Relaxed structures from a DFT study of an O vacancy near the interface of HfO2 on GaN(0001)

They can include metastable forms and reference structures, such as a clean host or a free molecule. Learned potentials proposed many of the starting structures, and made any amorphous part.

A periodic cell (Ga75H4Hf36N75O72, charge +2), relaxed in HSE06:
262
Lattice="11.4785 0 0 -0.4415 11.47 0 0.3635 -0.1144 23.3649" pbc="T T T"
N 6.744 0.412 0.104
N 0.656 1.69 0.135
N 9.049 2.619 0.149
N 5.867 3.296 0.128
N 2.659 3.977 0.122
N 10.23 7.875 0.098
N 0.983 10.252 0.114
N 11.07 4.74 0.169
N 4.865 6.427 0.209
N 6.988 8.641 0.233
N 4.148 9.351 0.248
N 8.039 5.624 0.304
N 1.83 7.051 0.287
N 9.365 10.951 0.314
N 3.709 0.967 0.419
Ga 4.494 4.554 0.695
Ga 8.814 9.102 0.737
Ga 8.512 0.861 0.798
Ga 7.597 3.769 0.823
Ga 9.868 6.101 0.847
Ga 0.51 8.449 0.76
Ga 2.792 10.602 0.809
Ga 5.44 1.603 0.947
Ga 10.801 2.948 0.899
Ga 1.328 5.23 0.894
Ga 5.85 10.095 0.88
Ga 2.322 2.202 0.978
Ga 6.654 6.855 0.973
Ga 3.571 7.625 1.012
Ga -0.308 11.463 0.956
N 4.494 4.577 2.724
N 0.519 8.411 2.737
N 8.901 9.154 2.727
N 8.498 0.776 2.761
N 10.724 3.022 2.835
N 7.618 3.821 2.786
N 1.402 5.318 2.819
N 9.816 6.107 2.793
N 5.842 9.986 2.82
N 2.741 10.673 2.786
N 5.411 1.537 2.861
N 2.309 2.269 2.879
N 6.698 6.863 2.871
N 3.599 7.637 2.903
N -0.344 11.453 2.854
Ga 3.645 0.978 3.45
Ga 8.938 2.542 3.434
Ga 5.837 3.342 3.419
Ga 2.76 4.072 3.442
Ga 8.054 5.595 3.449
Ga 1.809 7.124 3.44
Ga 10.232 7.907 3.403
Ga 7.153 8.676 3.427
Ga 4.078 9.44 3.45
Ga 0.989 10.162 3.442
Ga 9.343 10.931 3.41
Ga 6.752 0.277 3.46
Ga 0.541 1.762 3.503
Ga 11.118 4.819 3.459
Ga 4.924 6.332 3.454
N 6.74 0.25 5.394
N 3.635 1 5.388
N 0.53 1.774 5.429
N 8.935 2.539 5.391
N 5.84 3.322 5.371
N 2.743 4.078 5.392
N 11.119 4.833 5.407
N 8.044 5.606 5.394
N 4.941 6.362 5.396
N 1.831 7.127 5.389
N 10.236 7.899 5.364
N 7.159 8.662 5.379
N 4.074 9.424 5.392
N 0.975 10.176 5.39
N 9.36 10.942 5.364
Ga 11.561 -0.021 6.013
Ga 8.501 0.752 6.024
Ga 5.41 1.525 5.985
Ga 2.311 2.281 6
Ga 7.609 3.818 6.007
Ga 4.514 4.581 6.013
Ga 1.407 5.345 6.026
Ga 9.804 6.124 6.028
Ga 6.71 6.882 6.015
Ga 3.608 7.639 6.002
Ga 0.511 8.398 6.027
Ga 8.919 9.169 6.024
Ga 5.84 9.935 6.013
Ga 2.744 10.688 6.012
Ga 10.689 3.055 6.053
N 5.419 1.514 7.925
N 2.31 2.281 7.94
N 11.563 -0.003 7.962
N 8.503 0.745 7.975
N 10.698 3.062 8.024
N 7.619 3.817 7.957
N 4.521 4.58 7.954
N 1.404 5.348 7.988
N 9.796 6.126 7.987
N 6.703 6.887 7.976
N 3.6 7.641 7.961
N 0.504 8.398 7.983
N 8.921 9.177 7.98
N 5.832 9.929 7.957
N 2.743 10.693 7.954
Ga 3.653 1.016 8.534
Ga 5.849 3.291 8.544
Ga 2.752 4.062 8.536
Ga 6.729 0.234 8.576
Ga 0.562 1.764 8.592
Ga 8.917 2.526 8.591
Ga 11.111 4.868 8.632
Ga 8.028 5.608 8.591
Ga 4.926 6.373 8.58
Ga 1.84 7.14 8.598
Ga 7.158 8.677 8.614
Ga 4.07 9.42 8.579
Ga 0.968 10.194 8.556
Ga 9.379 10.946 8.639
Ga 10.215 7.903 8.651
N 6.746 0.222 10.523
N 3.681 1.025 10.462
N 5.863 3.279 10.48
N 2.774 4.054 10.474
N 7.998 5.606 10.547
N 4.887 6.373 10.545
N 4.058 9.426 10.535
N 0.972 10.204 10.489
N 0.598 1.775 10.57
N 8.917 2.516 10.568
N 11.107 4.884 10.642
N 1.811 7.135 10.585
N 10.2 7.908 10.619
N 7.144 8.692 10.564
N 9.403 10.958 10.606
Ga 10.707 3.05 11.043
Ga 5.439 1.507 11.137
Ga 2.401 2.283 11.105
Ga 7.59 3.812 11.1
Ga 4.539 4.543 11.065
Ga 1.466 5.298 11.084
Ga 6.677 6.915 11.093
Ga 0.487 8.467 11.111
Ga 2.74 10.73 11.051
Ga 11.614 -0.021 11.215
Ga 8.482 0.709 11.167
Ga 3.574 7.673 11.176
Ga 5.803 9.953 11.194
Ga 9.712 6.151 11.304
Ga 8.89 9.189 11.335
O 2.573 11.015 12.849
O 5.464 1.272 12.942
O 10.667 2.816 12.892
O 4.755 4.203 12.903
O 1.976 5.263 12.926
O 6.368 6.929 12.931
H 8.795 9.323 12.895
O 2.56 2.394 13.01
O 7.613 3.773 13.014
O 0.637 8.633 12.996
O 0.419 0.019 13.084
O 8.37 0.702 13.107
O 9.268 6.272 13.092
O 3.366 7.907 13.064
O 5.699 9.929 13.073
Hf 0.698 1.848 13.925
Hf 8.945 2.54 13.946
Hf 1.483 7.035 13.864
Hf 6.307 5.138 14.002
Hf 3.982 0.833 14.098
Hf 5.15 8.077 14.111
Hf 3.243 4.304 14.239
Hf 1.314 10.195 14.318
O 4.572 6.058 14.541
Hf 6.904 11.028 14.469
O 11.38 6.105 14.784
Hf 9.328 6.177 15.01
O 6.82 9.027 14.972
O 1.955 0.799 15.132
O 1.448 3.36 15.148
O 10.53 1.614 15.205
O 9.521 4.077 15.168
O 3.187 10.488 15.158
O 4.017 2.542 15.395
O 7.305 6.307 15.411
O 1.55 8.27 15.445
O 5.709 0.413 15.472
O 2.321 5.831 15.45
O 7.888 1.94 15.648
O 6.16 4.082 15.724
O -0.129 10.149 15.749
O 8.491 10.751 15.848
O 4.403 8.456 16.066
O 9.605 7.938 16.162
Hf 0.611 4.866 16.267
Hf 10.661 0.143 16.612
Hf 5.941 2.244 16.625
Hf 7.812 8.896 16.688
Hf 3.13 7.166 16.78
Hf 2.513 2.125 16.917
Hf 4.282 10.497 16.863
Hf 9.074 3.067 17.008
O 4.566 5.752 17.115
Hf -0.059 8.551 17.065
O 8.918 5.253 17.184
O 6.243 10.113 17.226
O 2.178 4.186 17.413
Hf 6.685 5.399 17.36
O 0.764 1.309 17.457
O 0.136 6.427 17.536
O 11.013 3.769 17.564
O 3.483 0.497 17.68
O 7.264 3.334 17.837
O 1.859 8.735 17.835
O 7.058 7.378 17.888
O 9.779 1.389 18.029
O 4.412 2.884 17.969
O 10.55 10.102 18.147
O 5.929 0.8 18.218
Hf 3.649 4.747 18.694
O 8.11 9.583 18.741
Hf 10.086 5.492 18.818
O 3.004 6.709 18.807
O 4.334 9.702 18.782
Hf 11.526 2.248 19.133
O 5.588 5.06 19.184
Hf 6.286 10.557 19.247
O 2.278 2.498 19.346
O 9.91 7.483 19.257
Hf 4.323 1.367 19.509
O 8.066 5.511 19.46
Hf 2.818 8.722 19.583
O 10.027 3.599 19.678
Hf 7.808 7.618 19.786
Hf 9.566 10.489 19.941
O 11.348 0.625 20.347
O 8.254 0.164 20.448
O 2.222 10.368 20.403
O 6.291 8.894 20.478
O 5.568 2.719 20.598
O 5.618 0.186 20.689
Hf 6.725 4.54 20.674
O 3.016 4.736 20.744
O 1.196 7.504 20.808
O 0.393 3.116 21.127
O 10.229 5.746 21.132
O 8.92 8.821 21.101
O 11.148 9.764 21.087
O 3.899 7.764 21.163
O 3.021 1.231 21.332
O 8.104 3.198 21.266
Hf 10.672 7.774 21.301
O 6.827 6.493 21.353
Hf 7.004 1.387 21.541
Hf 2.273 3.024 21.583
Hf 1 11.216 21.569
Hf 10.086 3.83 21.735
Hf 2.579 6.475 21.68
Hf 5.718 8.037 22.188
H 8.292 5.746 22.684
H 9.772 10.84 22.666
H 4.03 0.907 22.765

A periodic cell (Ga75H4Hf36N75O72, charge +1, net moment 1 μB), relaxed in HSE06:
262
Lattice="11.4785 0 0 -0.4415 11.47 0 0.3635 -0.1144 23.3649" pbc="T T T"
N 6.737 0.45 0.076
N 0.637 1.691 0.14
N 8.96 2.65 0.11
N 5.777 3.429 0.11
N 4.903 6.426 0.148
N 10.272 7.913 0.084
N 1.005 10.297 0.089
N 2.614 4.019 0.219
N 11.025 4.775 0.169
N 1.88 7.083 0.214
N 7.025 8.658 0.2
N 4.187 9.378 0.201
N 3.676 1.018 0.315
N 8.04 5.656 0.251
N 9.359 10.982 0.298
Ga 0.567 8.477 0.716
Ga 8.844 9.124 0.714
Ga 2.817 10.63 0.744
Ga 8.498 0.888 0.791
Ga 10.749 2.972 0.826
Ga 7.544 3.82 0.806
Ga 4.403 4.617 0.78
Ga 9.861 6.147 0.826
Ga 5.858 10.104 0.838
Ga 0.137 -0.004 0.945
Ga 5.406 1.665 0.859
Ga 1.291 5.306 0.858
Ga 3.604 7.668 0.942
Ga 2.294 2.236 0.959
Ga 6.664 6.884 0.96
N 8.486 0.793 2.747
N 0.529 8.43 2.709
N 8.903 9.171 2.709
N 2.75 10.7 2.739
N 0.088 -0.009 2.845
N 5.394 1.567 2.792
N 10.7 3.035 2.791
N 7.591 3.845 2.767
N 4.468 4.611 2.761
N 1.376 5.355 2.803
N 9.793 6.134 2.777
N 5.845 10.003 2.789
N 2.294 2.281 2.867
N 6.688 6.885 2.855
N 3.603 7.657 2.852
Ga 6.73 0.3 3.423
Ga 3.635 0.998 3.423
Ga 8.922 2.564 3.412
Ga 5.814 3.357 3.409
Ga 2.718 4.093 3.43
Ga 11.098 4.834 3.425
Ga 8.041 5.617 3.44
Ga 1.815 7.146 3.417
Ga 10.24 7.927 3.383
Ga 7.154 8.698 3.41
Ga 4.077 9.457 3.414
Ga 0.997 10.18 3.413
Ga 9.335 10.946 3.398
Ga 0.519 1.779 3.474
Ga 4.914 6.368 3.456
N 6.72 0.257 5.364
N 3.622 1.005 5.366
N 0.512 1.78 5.407
N 8.917 2.546 5.372
N 5.821 3.324 5.358
N 2.722 4.083 5.38
N 11.104 4.837 5.383
N 8.028 5.612 5.385
N 4.93 6.375 5.392
N 1.829 7.135 5.374
N 10.23 7.906 5.35
N 7.149 8.668 5.364
N 4.063 9.428 5.366
N 0.968 10.182 5.367
N 9.345 10.945 5.353
Ga 11.551 -0.016 5.995
Ga 8.481 0.754 6.006
Ga 5.392 1.526 5.974
Ga 2.292 2.284 5.986
Ga 10.673 3.06 6.037
Ga 7.591 3.821 5.998
Ga 4.493 4.59 6
Ga 1.39 5.352 6.014
Ga 9.794 6.126 6.015
Ga 6.698 6.892 6.014
Ga 3.598 7.649 6.005
Ga 0.507 8.404 6.014
Ga 8.907 9.17 6.017
Ga 5.827 9.938 6
Ga 2.736 10.691 5.999
N 11.547 -0.011 7.947
N 5.398 1.499 7.91
N 2.291 2.274 7.93
N 7.597 3.806 7.948
N 4.5 4.579 7.939
N 5.816 9.916 7.947
N 2.727 10.68 7.944
N 8.48 0.73 7.959
N 10.681 3.054 8.009
N 1.39 5.341 7.979
N 9.786 6.112 7.975
N 6.688 6.883 7.972
N 3.59 7.633 7.964
N 0.495 8.39 7.971
N 8.902 9.164 7.975
Ga 3.631 1.004 8.529
Ga 5.818 3.281 8.529
Ga 2.738 4.055 8.542
Ga 6.705 0.219 8.575
Ga 0.543 1.755 8.59
Ga 8.901 2.51 8.577
Ga 11.103 4.855 8.634
Ga 8.012 5.602 8.581
Ga 4.917 6.362 8.596
Ga 1.829 7.128 8.602
Ga 10.204 7.891 8.64
Ga 7.137 8.666 8.635
Ga 4.057 9.413 8.592
Ga 0.95 10.186 8.556
Ga 9.363 10.934 8.63
N 6.711 0.192 10.519
N 3.652 1 10.453
N 5.819 3.251 10.454
N 2.768 4.032 10.48
N 7.982 5.583 10.529
N 4.038 9.409 10.549
N 0.94 10.188 10.49
N 0.571 1.757 10.569
N 8.896 2.479 10.552
N 11.109 4.854 10.646
N 4.883 6.351 10.563
N 1.803 7.113 10.586
N 10.192 7.879 10.599
N 7.121 8.668 10.59
N 9.384 10.93 10.595
Ga 7.551 3.782 11.042
Ga 5.409 1.484 11.135
Ga 2.379 2.259 11.109
Ga 10.678 3.026 11.055
Ga 4.53 4.523 11.114
Ga 1.472 5.275 11.122
Ga 6.672 6.883 11.148
Ga 0.474 8.44 11.112
Ga 2.711 10.709 11.061
Ga 11.585 -0.034 11.236
Ga 8.449 0.662 11.153
Ga 3.568 7.65 11.189
Ga 9.704 6.118 11.284
Ga 8.884 9.155 11.335
Ga 5.779 9.932 11.26
O 2.491 10.996 12.848
O 5.399 1.236 12.936
O 10.593 2.777 12.91
O 7.499 3.656 12.912
O 4.787 4.198 12.943
O 2.058 5.252 12.942
H 8.855 9.256 12.892
O 2.512 2.341 13.005
O 6.393 6.85 12.993
O 0.632 8.601 12.991
O 0.335 0.043 13.117
O 8.313 0.591 13.085
O 9.249 6.234 13.054
O 3.385 7.842 13.08
O 5.654 9.9 13.124
Hf 0.69 1.897 13.935
Hf 8.814 2.456 13.872
Hf 1.515 7.013 13.895
Hf 3.948 0.771 14.11
Hf 6.417 5.057 14.097
Hf 5.127 7.993 14.18
Hf 3.328 4.32 14.327
Hf 1.222 10.165 14.323
O 4.68 6 14.618
Hf 6.89 11.036 14.586
O 11.412 5.959 14.679
O 8.94 4.075 15.027
Hf 9.391 6.18 14.989
O 6.809 8.979 14.979
O 1.454 3.388 15.125
O 3.086 10.417 15.14
O 1.876 0.8 15.167
O 10.465 1.817 15.35
O 4.021 2.462 15.398
O 2.384 5.877 15.432
O 5.591 0.325 15.519
O 7.739 1.709 15.517
O 1.42 8.261 15.478
O 7.392 6.256 15.574
O 5.969 4.057 15.798
O -0.137 10.172 15.806
O 8.553 10.721 15.884
O 4.262 8.321 16.116
O 9.678 7.935 16.195
Hf 0.659 4.894 16.302
Hf 10.718 0.194 16.682
Hf 6.03 2.17 16.662
Hf 7.834 8.836 16.657
O 9.894 5.266 16.82
Hf 4.2 10.321 16.828
Hf 2.551 2.09 16.879
Hf 9.307 3.111 16.881
Hf 2.958 7.06 17.015
Hf -0.014 8.561 17.144
O 6.235 10.122 17.147
O 2.399 4.162 17.259
O 4.55 5.782 17.343
Hf 6.574 5.428 17.442
O 0.698 6.536 17.482
O 7.484 3.418 17.584
O 11.254 3.652 17.64
O 3.528 0.386 17.677
O 0.886 1.307 17.666
O 6.896 7.474 17.897
O 2.021 8.82 17.901
O 9.797 1.436 18.019
O 4.217 2.67 18.21
O 10.656 10.204 18.175
O 6.105 0.882 18.328
O 8.22 9.547 18.66
Hf 10.285 5.58 18.799
O 8.327 5.741 18.848
O 4.41 9.768 18.843
Hf 3.642 4.605 18.86
O 2.97 6.606 19.107
O 10.354 7.607 19.082
Hf 6.398 10.512 19.155
Hf 11.518 2.387 19.261
O 5.734 4.738 19.251
Hf 4.358 0.996 19.587
O 1.82 3.515 19.62
O 9.972 3.716 19.668
Hf 7.924 7.576 19.699
Hf 2.856 8.827 19.719
Hf 9.68 10.483 19.92
O 11.397 0.622 20.346
O 8.371 0.14 20.395
O 6.452 8.874 20.423
O 2.45 10.636 20.423
O 5.754 -0.023 20.728
O 5.503 2.414 20.749
O 1.359 7.681 20.892
O 3.82 4.689 21.039
O 10.137 5.886 21.046
O 9.065 8.764 20.992
O 2.809 1.547 21.055
Hf 6.084 4.341 21.147
O 4.027 7.858 21.14
O 11.276 9.822 21.088
O 6.887 6.421 21.181
O 7.871 3.36 21.273
Hf 10.839 7.812 21.29
O 11.551 2.957 21.362
Hf 7.103 1.291 21.471
Hf 1.472 -0.089 21.553
Hf 2.735 6.418 21.608
Hf 2.019 3.328 21.661
Hf 9.874 3.95 21.704
Hf 5.83 8.007 22.079
H 8.232 5.797 22.639
H 4.01 1.017 22.668
H 9.78 10.893 22.651

A periodic cell (Ga75H4Hf36N75O72), relaxed in HSE06:
262
Lattice="11.4785 0 0 -0.4415 11.47 0 0.3635 -0.1144 23.3649" pbc="T T T"
N 6.719 0.413 0.089
N 8.956 2.59 0.09
N 5.783 3.358 0.097
N 2.583 3.964 0.138
N 4.899 6.376 0.133
N 10.246 7.868 0.103
N 0.985 10.243 0.133
N 0.571 1.594 0.184
N 10.971 4.721 0.169
N 1.839 7.021 0.179
N 7 8.628 0.219
N 4.162 9.333 0.206
N 8.01 5.628 0.28
N 9.33 10.921 0.333
N 3.663 0.964 0.363
Ga 4.391 4.559 0.733
Ga 0.546 8.424 0.72
Ga 8.817 9.074 0.731
Ga 8.481 0.837 0.793
Ga 10.732 2.906 0.831
Ga 7.549 3.776 0.785
Ga 1.255 5.242 0.807
Ga 9.831 6.107 0.839
Ga 5.837 10.071 0.844
Ga 2.794 10.582 0.769
Ga 5.389 1.612 0.877
Ga 2.245 2.183 0.912
Ga 3.57 7.602 0.908
Ga 6.635 6.853 0.956
Ga -0.34 11.39 0.99
N 4.447 4.569 2.731
N 0.509 8.386 2.719
N 8.881 9.132 2.731
N 8.467 0.756 2.759
N 5.376 1.532 2.809
N 2.269 2.248 2.842
N 10.677 2.997 2.798
N 7.576 3.808 2.76
N 1.356 5.308 2.768
N 9.775 6.098 2.791
N 3.579 7.615 2.83
N 5.822 9.969 2.799
N 2.728 10.658 2.763
N 6.665 6.85 2.858
N -0.376 11.412 2.888
Ga 6.71 0.265 3.431
Ga 3.609 0.969 3.414
Ga 8.901 2.529 3.415
Ga 5.797 3.326 3.398
Ga 2.698 4.053 3.407
Ga 11.083 4.796 3.418
Ga 8.019 5.581 3.436
Ga 4.889 6.327 3.437
Ga 1.795 7.097 3.402
Ga 10.221 7.89 3.392
Ga 7.129 8.661 3.415
Ga 4.056 9.413 3.412
Ga 0.979 10.135 3.428
Ga 9.308 10.908 3.416
Ga 0.502 1.742 3.471
N 6.701 0.233 5.374
N 3.601 0.983 5.364
N 0.496 1.756 5.409
N 8.898 2.522 5.379
N 5.804 3.304 5.354
N 2.704 4.059 5.367
N 11.089 4.812 5.381
N 8.01 5.587 5.386
N 4.909 6.348 5.382
N 1.81 7.106 5.367
N 10.213 7.881 5.361
N 7.129 8.644 5.372
N 4.045 9.4 5.368
N 0.952 10.154 5.383
N 9.323 10.921 5.371
Ga 8.461 0.733 6.016
Ga 5.371 1.506 5.972
Ga 2.275 2.263 5.985
Ga 10.657 3.037 6.036
Ga 7.572 3.799 5.999
Ga 4.473 4.566 5.994
Ga 1.374 5.326 6.01
Ga 9.777 6.101 6.014
Ga 6.677 6.866 6.01
Ga 3.579 7.623 6.001
Ga 0.492 8.376 6.019
Ga 8.889 9.146 6.025
Ga 5.806 9.916 6.004
Ga 2.72 10.669 6
Ga 11.092 11.431 5.999
N 5.38 1.49 7.912
N 2.276 2.265 7.929
N 4.484 4.567 7.936
N 2.713 10.673 7.946
N 11.532 -0.021 7.952
N 8.463 0.72 7.969
N 10.665 3.043 8.009
N 7.58 3.795 7.951
N 1.375 5.329 7.977
N 9.771 6.099 7.977
N 6.671 6.871 7.971
N 3.574 7.623 7.963
N 0.482 8.379 7.977
N 8.887 9.153 7.982
N 5.798 9.908 7.952
Ga 3.615 0.997 8.538
Ga 5.802 3.27 8.534
Ga 2.722 4.044 8.544
Ga 6.686 0.213 8.585
Ga 0.528 1.746 8.593
Ga 8.886 2.501 8.584
Ga 11.088 4.843 8.638
Ga 7.997 5.592 8.584
Ga 4.9 6.352 8.593
Ga 1.814 7.118 8.606
Ga 10.19 7.878 8.644
Ga 7.121 8.659 8.634
Ga 4.039 9.405 8.595
Ga 0.936 10.179 8.563
Ga 9.349 10.925 8.639
N 6.693 0.199 10.53
N 3.636 1.006 10.461
N 5.807 3.251 10.46
N 2.754 4.034 10.48
N 7.97 5.585 10.533
N 4.023 9.414 10.55
N 0.93 10.196 10.497
N 0.558 1.761 10.566
N 8.884 2.481 10.555
N 11.095 4.854 10.648
N 4.871 6.353 10.559
N 1.79 7.116 10.588
N 10.18 7.878 10.602
N 7.108 8.675 10.586
N 9.372 10.934 10.602
Ga 2.362 2.265 11.123
Ga 10.667 3.025 11.067
Ga 7.54 3.782 11.052
Ga 4.517 4.526 11.113
Ga 1.458 5.277 11.127
Ga 6.659 6.892 11.142
Ga 0.46 8.448 11.116
Ga 2.7 10.715 11.082
Ga 8.435 0.666 11.165
Ga 5.389 1.488 11.159
Ga 3.557 7.653 11.19
Ga 11.574 -0.023 11.252
Ga 9.692 6.119 11.296
Ga 8.872 9.157 11.337
Ga 5.764 9.937 11.265
O 10.59 2.787 12.917
O 7.505 3.681 12.921
O 4.784 4.225 12.938
O 2.043 5.271 12.939
H 8.848 9.25 12.892
O 2.497 11.024 12.865
O 5.361 1.27 12.96
O 2.491 2.39 13.016
O 6.394 6.897 12.983
O 0.622 8.632 12.987
O 0.329 0.082 13.122
O 8.301 0.611 13.087
O 9.247 6.241 13.068
O 3.381 7.867 13.073
O 5.635 9.921 13.125
Hf 8.81 2.474 13.894
Hf 1.518 7.049 13.883
Hf 0.688 1.932 13.981
Hf 6.418 5.101 14.081
Hf 3.914 0.82 14.163
Hf 5.132 8.044 14.178
Hf 3.327 4.346 14.328
Hf 1.22 10.203 14.333
O 4.686 6.036 14.607
Hf 6.873 11.091 14.614
O 11.423 5.997 14.685
O 8.985 4.095 15.046
Hf 9.41 6.195 15.007
O 6.81 9.02 14.982
O 1.871 0.816 15.153
O 1.465 3.42 15.187
O 3.07 10.461 15.176
O 10.459 1.839 15.365
O 3.97 2.53 15.435
O 2.395 5.914 15.411
O 5.563 0.381 15.542
O 7.742 1.712 15.498
O 1.434 8.292 15.464
O 7.414 6.289 15.554
O 6.011 4.092 15.765
O 11.324 10.178 15.804
O 8.537 10.752 15.879
O 4.282 8.381 16.101
O 9.679 7.955 16.22
Hf 0.678 4.957 16.321
Hf 10.718 0.198 16.686
Hf 6.012 2.229 16.679
Hf 7.834 8.886 16.662
Hf 9.357 3.144 16.901
O 9.949 5.275 16.853
Hf 4.18 10.382 16.868
Hf 2.541 2.218 17.022
Hf 2.984 7.111 16.984
Hf -0.003 8.594 17.16
O 6.218 10.162 17.152
O 2.416 4.335 17.332
O 4.619 5.847 17.313
Hf 6.635 5.463 17.418
O 0.712 6.606 17.487
O 0.853 1.247 17.564
O 7.525 3.46 17.57
O 11.348 3.649 17.642
O 3.556 0.527 17.717
O 6.922 7.504 17.884
O 2.058 8.884 17.861
O 9.817 1.454 18.042
O 4.448 2.848 18.076
O 10.639 10.212 18.197
O 6.13 0.926 18.33
O 8.197 9.595 18.675
Hf 3.745 4.723 18.839
Hf 10.346 5.602 18.851
O 8.381 5.78 18.853
O 4.411 9.817 18.857
O 3.037 6.694 19.05
O 10.384 7.629 19.125
Hf 11.563 2.3 19.209
Hf 6.366 10.573 19.175
O 2.197 2.785 19.332
O 5.822 4.881 19.252
Hf 4.38 1.231 19.584
O 10.048 3.7 19.661
Hf 7.919 7.606 19.696
Hf 2.873 8.831 19.709
Hf 9.652 10.499 19.954
O 8.363 0.179 20.44
O 11.399 0.613 20.356
O 6.436 8.919 20.441
O 2.311 10.541 20.454
O 5.723 0.093 20.724
O 5.581 2.536 20.677
O 1.34 7.735 20.871
O 3.958 4.699 21.027
O 9.036 8.759 20.997
Hf 6.168 4.45 21.138
O 10.093 5.879 21.085
O 4.035 7.805 21.102
O 6.921 6.474 21.192
O 11.176 9.849 21.213
O 2.984 1.426 21.266
O 0.277 2.997 21.262
O 7.938 3.42 21.299
Hf 10.827 7.823 21.299
Hf 7.104 1.357 21.503
Hf 2.219 3.328 21.479
Hf 2.657 6.392 21.536
Hf 1.459 -0.097 21.617
Hf 9.988 3.928 21.687
Hf 5.796 8.015 22.066
H 3.979 0.946 22.709
H 8.265 5.756 22.657
H 9.793 10.811 22.689
